First-principles data

Calculations on PbSb2O6-type calcium metaantimonate (P3̄1m) with DFT-r2SCAN yield a theoretical band gap E_g of 3.7 eV. Experiment gives it a band gap of 3.6 eV (layered structure).